Computed values

crystal, case, functional, remark, result
OH-functionalized Si(111) surface with one group bonded to each top-layer Si, "band of the Si-O stretch of OH bonded to Si (mixed with the motion of the slab's own bonds; the lower in wavenumber of 2 such; 7 modes per cell) at the reacting site before the step O-H* + HfCl4 → O-HfCl3* + HCl, 1.2 nm² cell", DFT-PBEsol, "not checked against measurements; an idealized termination; rough, from few k-points", "absolute IR intensity A per cell (E ∥ surface, both directions summed) 0.6 km/mol"
"O-covered W(110) (2×1, 0.5 ML, threefold hollows)", "band of the antisymmetric W-O stretch of O bonded to three W (the higher in wavenumber of 2 such; 8 modes per cell), 1.1 nm² cell", r2SCAN+rVV10, not checked against measurements, per-cell infrared absorption intensity for light polarized normal to the surface 0.7 km/mol
amorphous Si3N4 surface carrying 4.3 × 10¹⁴ NH2/cm² and 4.3 × 10¹⁴ NH/cm², "band of the rock of CH3 bonded to N (mixed with the antisymmetric deformation of CH3 bonded to N; the highest in wavenumber of 4 such; 2 modes per cell) at the reacting site after the step N-H* + Hf(NMe2)4 → N-Hf(NMe2)3* + HNMe2, 1.2 nm² cell", DFT-PBEsol, "not checked against measurements; one small patch, and a learned potential made the glass; the product may have lower forms; rough, from few k-points", "absolute IR intensity A per cell (E ∥ surface, both directions summed) 55 km/mol"
OH-terminated amorphous HfO2 (6.7 OH nm⁻²), "band of the bend of OH bonded to two Hf (the 3rd highest in wavenumber of 3 such; one mode per cell) at the reacting site before the step O-H* + SiMe3(NMe2) → O-SiMe3* + HNMe2, 1.2 nm² cell", r2SCAN+rVV10, "not checked against measurements; one small patch, and a learned potential made the glass", per-cell infrared absorption intensity for light polarized normal to the surface 27 km/mol
α-cristobalite SiO2(101) slab bearing 4.9 single silanols (≡Si-OH) per square nanometer of surface, "band of the rock of CH3 bonded to Si (mixed with the antisymmetric Si-C stretch of CH3 bonded to Si; the 3rd highest in wavenumber of 3 such; 2 modes per cell) at the reacting site before the step O-SiMe3* + HfCl4 → O-HfCl3* + SiMe3Cl (earlier: SiMe3(NMe2) binds at O-H and loses NMe2 as HNMe2), 1.6 nm² cell", rev-vdW-DF2, "not checked against measurements; less sure, as it couples to atoms that were held", per-cell infrared absorption intensity for light polarized normal to the surface 0.4 km/mol
"hydroxylated hexagonal La2O3(0001), with 10.0 OH per nm²", "band of the bend of OH bonded to three La (the lower in wavenumber of 2 such; 5 modes per cell) at the reacting site after the step O-H* + MoO2Cl2 → O-MoO2Cl* + HCl, 1.2 nm² cell", DFT-PBEsol, "not checked against measurements; one of several forms of this termination; the product may have lower forms; rough, from few k-points", "absolute IR intensity A per cell (E ∥ surface, both directions summed) 1100 km/mol"
clean Al(111), "band of the rock of CH3 bonded to N (the 2nd highest in wavenumber of 3 such; one mode per cell) at the reacting site after the step SiMe3* → SiMe2* + Me* (earlier: SiMe3(NMe2) dissociates at its bond to NMe2), 1.1 nm² cell", r2SCAN+rVV10, not checked against measurements; the product may have lower forms, per-cell infrared absorption intensity for light polarized normal to the surface 0.6 km/mol
clean Ru(0001), "band of the bend of SiH bonded to three Ru (2 modes per cell) at the reacting site before the step SiH2* → SiH* + H* (earlier: SiH4 dissociates at its bond to H, then the fragment gives H to the face), 1.0 nm² cell", r2SCAN+rVV10, "not checked against measurements; one H had left the Si atom beforehand, which the equation doesn't show", per-cell infrared absorption intensity for light polarized normal to the surface 0.0 km/mol
clean Rh(111), "band of the antisymmetric Rh-O stretch of O bonded to C and three Rh (mixed with the skeletal bend at Rh bonded to O and 9 Rh; 2 modes per cell) at the reacting site before the step OMe* → O* + CH3* (earlier: OMe is adsorbed alone), 1.0 nm² cell", DFT-PBEsol, not checked against measurements, per-cell infrared absorption intensity for light polarized normal to the surface 0.0 km/mol
OH-terminated amorphous InGaZnO4 (6.9 OH nm⁻²), "band of the O-H stretch of hydrogen-bonded OH bonded to Hf and In (one mode per cell) at the reacting site before the step O-HfCl3* + H2O → O-HfCl2(OH)* + HCl (earlier: HfCl4 binds at O-H and loses Cl as HCl), 1.2 nm² cell", DFT-PBEsol, "not checked against measurements; one small patch, and a learned potential made the glass; other bonds also changed, which the equation doesn't show", per-cell infrared absorption intensity for light polarized normal to the surface 480 km/mol
"α-Al2O3(0001) (hydroxylated, bridging OH: 15.3 nm⁻²)", "band of the skeletal bend at CH bonded to two C and Ru (mixed with the antisymmetric Ru-C stretch of CH bonded to two C and Ru; 2 modes per cell) at the reacting site after the step O-H* + RuCp2 → O-Ru(C5H5)* + CpH, 1.4 nm² cell", DFT-PBEsol, not checked against measurements; the product may have lower forms, per-cell infrared absorption intensity for light polarized normal to the surface 6.8 km/mol
clean Mo(110), "band of the antisymmetric Mo-C stretch of C bonded to Co, three Mo and O (mixed with the Co-C stretch of C bonded to Co, three Mo and O; the lower in wavenumber of 2 such; one mode per cell) at the reacting site after the step CoCp(CO)2 → Co(C5H5)(CO)* + CO*, 1.1 nm² cell", r2SCAN+rVV10, not checked against measurements; the product may have lower forms, per-cell infrared absorption intensity for light polarized normal to the surface 0.1 km/mol
"AlN(10-10), with one NH2 on each top Al and one H on each top N", "band of the wag of NH2 bonded to Al (mixed with the rock of NH2 bonded to Al; the higher in wavenumber of 2 such; 3 modes per cell) at the reacting site after the step N-H* + MoO2Cl2 → N-MoO2Cl* + HCl, 0.9 nm² cell", DFT-PBEsol, "not checked against measurements; the product may have lower forms; rough, from few k-points", "absolute IR intensity A per cell (E ∥ surface, both directions summed) 1200 km/mol"
"Si0.5Ge0.5(100) decorated with OH on each dimer's Si atom and H on its Ge atom, zigzag along the row", "band of the Ge-H stretch of GeH bonded to Ge and two Si (one mode per cell) at the reacting site before the step O-H* + Hf(NMe2)4 → O-Hf(NMe2)3* + HNMe2, 1.2 nm² cell", r2SCAN+rVV10, not checked against measurements; one random arrangement of the alloy, per-cell infrared absorption intensity for light polarized normal to the surface 35 km/mol
clean (100) face of germanium with p(2×2)-ordered buckled dimers, "band of the Hf-N stretch of N bonded to two C, Ge and Hf (mixed with the skeletal bend at N bonded to two C, Ge and Hf; skeletal bend at Ge bonded to three Ge and N; one mode per cell) at the reacting site after the step Hf(NMe2)4 → Hf(NMe2)3* + NMe2*, 1.3 nm² cell", DFT-PBEsol, not checked against measurements; another conformer than in r2SCAN+rVV10; the product may have lower forms, per-cell infrared absorption intensity for light polarized normal to the surface 2.7 km/mol
"zinc-blende ZnS(110) slab bearing two intact H2S, one SH and one H for every three surface Zn atoms", "band of the symmetric Si-C stretch of CH3 bonded to Si (one mode per cell) at the reacting site after the step S-H* + SiMe3(NMe2) → S-SiMe3* + HNMe2, 1.2 nm² cell", DFT-PBEsol, not checked against measurements; the product may have lower forms, per-cell infrared absorption intensity for light polarized normal to the surface 6.4 km/mol